Simulation summary

RPBE molecular dynamics run on adsorbate-free Pt(111), one impact of a neutral 14.3 eV Xe atom, 45° off-normal incidence, aimed along a line 1.40 Å from one top-layer Pt atom and 1.12 Å from another, substrate temperature 0 K (remark: not checked against measurements; one trajectory, not a mean) finished: greatest depth of the Xe (below the host's highest atom, negative above it) = -1.55 Å, greatest recoil energy of any of the slab's atoms = 2.52 eV